{"compound": "MgGeP", "space_group": "R-3m", "method": "r²SCAN", "states at the Fermi level [per eV per atom]": 0.041}
{"compound": "Li2NbBr6", "space_group": "R-3", "method": "r2SCAN+rVV10", "computed least direct gap [eV]": 0.28}
{"compound": "NpAsSe", "space_group": "P21/m", "method": "r²SCAN", "elastic constant (C46) [GPa]": -0.1}
{"compound": "Cr2SiB2", "space_group": "Cmmm", "method": "r²SCAN", "elastic constant (C44) [GPa]": 127, "elastic constant (C55) [GPa]": 207, "elastic constant (C66) [GPa]": 137}
{"compound": "La4Pd12Ge", "space_group": "Im-3m", "method": "r²SCAN", "mean Bader charge (La) [e]": 1.55, "mean Bader charge (Pd) [e]": -0.53, "mean Bader charge (Ge) [e]": 0.14}
{"compound": "K5CuPoO2", "space_group": "P4/mmm", "method": "r2SCAN+rVV10", "distance to the next valence band [eV]": 0.00}
{"compound": "MgH2Cl2", "space_group": "C2/m", "method": "r2SCAN+rVV10", "formation energy [eV/atom]": -1.33}
{"compound": "Sr2Au2SbAs", "space_group": "P-6m2", "method": "r2SCAN+rVV10", "remark": "metallic, and in good metals electrons carry most of the heat", "bulk over shear modulus": 1.81, "longitudinal sound speed [km/s]": 3.62, "transverse sound speed [km/s]": 2.04, "mean sound speed [km/s]": 2.27, "Debye temperature [K]": 228, "minimum lattice thermal conductivity [W/(m K)]": 0.49}